First-principles data

With r²SCAN, we obtain for Hg<sub>2</sub>ZnTe<sub>3</sub>(010) surface (Imm2, No. 44) (film thickness 20.0 Å) an average nearest-neighbor distance ⟨d<sub>NN</sub>⟩ of 2.705 Å, a film thickness (nucleus to nucleus) of 18.31 Å and a separation of the closest pair of atoms of 2.620 Å.

Calculations on In5GaP6 (Pm) with LDA yield a lattice parameter a of 7.058 Å, a length of lattice vector b of 4.071 Å, a c lattice constant of 9.982 Å, a mass density of 4.803 g/cm3, an average nearest-neighbor distance ⟨d<sub>NN</sub>⟩ of 2.461 Å and a cell angle beta (conventional cell) of 90.06 degrees.

With LDA, we obtain for a Ge<sub>Si</sub><sup>×</sup> center (next to 1 Ge and 3 Si) in ordered Si<sub>0.5</sub>Ge<sub>0.5</sub> (R3m, No. 160) (in-plane biaxial strain of +2.4%, (0001) orientation (pseudocubic {111}), 32-atom simulation cell, Si-rich growth conditions) an energy of formation of -0.1 eV.

Calculations on a neutral Si vacancy (5-fold site) in BaSc4Si3 (P4/mmm) (32-atom cell) with PBE yield a density of states N(E) averaged over approximately E<sub>F</sub> ± 0.4 eV of 0.841 states/eV per atom.

With HSE06, we obtain for OsRuAs<sub>4</sub>(110) surface (P2/m, No. 10) (film thickness 10.6 Å) a calculated energy gap of 0.0 eV.

Calculations on rock-salt MnS(001) surface (film thickness 5.1 Å) with PBE (remark: not the ground state) yield an electron work function of 4.3 eV.

Calculations on an ultrathin sheet of ordered Hf<sub>0.5</sub>Zr<sub>0.5</sub>SeTe (P2/m, No. 10) (1-layer) with PBE+D3(BJ) yield a ΔE<sub>f</sub> of -1.0 eV/atom.

Calculations on the (111) surface of Al (Fm-3m) (7.0 Å film) with PBEsol yield an electron work function of 3.9 eV. In the lab, it shows a work function of 4.24 eV (fcc, single crystal, (111) face).

With rev-vdW-DF2, we obtain for Ti<sub>2</sub>Pt<sub>3</sub>Se<sub>10</sub> (P-3m1, No. 164) a density of states N(E) averaged over approximately E<sub>F</sub> ± 0.4 eV of 0.294 states/eV per atom.

Calculations on an Al<sub>Ga</sub><sup>×</sup> center (site 3 of 3) in ordered Ga<sub>0.6</sub>Al<sub>0.4</sub>N (Cm, No. 8) (30-atom supercell, elemental reference states) with PBE (remark: doubtful: it includes the strain energy of another functional's geometry) yield an energy of formation of -1.9 eV.

With PET-MAD-S 1.6 (machine-learned potential), we obtain for Hf<sub>2</sub>ZrWC<sub>4</sub> (C2/m, No. 12) (remark: without LO-TO splitting) a highest phonon wavenumber at q = 0 (without LO–TO splitting) of 670 1/cm.

Calculations on B1 TaC with PBE yield a lattice parameter a of 4.477 Å. Experimentally, TaC (Fm-3m) has a = 4.441 Å (fcc, 298 K).